DFT results

L12 LaSn3 (Pm-3m), (111) surface, 8.2 Å film
functional: PBEsol
surface energy: 0.63 J/m2

(110) Cd2V2O7 surface (No. 12), 5.4 Å thick film
functional: PBEsol
electron affinity: 4.76 eV

ordered W0.5Mo0.5C (No. 164)
functional: PBE
formation energy: -0.02 eV/atom

(010) ZrTi5N6 surface (No. 12), 4.6 Å thick film
functional: LDA
work function: 3.79 eV

NbSiC2 (No. 186)
functional: r2SCAN
density of states within about 0.2 eV of the Fermi level: 0.389 states/eV per atom

(100) ordered PbS0.5Se0.5 surface (No. 31), 8.6 Å thick film
functional: PBE
electron affinity: 3.42 eV

Ti3SnS8 (No. 164), ultrathin sheet, 2-layer
functional: PBE+rVV10L
work function: 6.12 eV

A-type Lu2O3 (P-3m1), (0001) surface, 11.4 Å film
functional: PBEsol
mean distance to the nearest neighbour: 2.219 Å
distance between the film's outermost nuclei: 9.887 Å
shortest distance between two atoms: 2.142 Å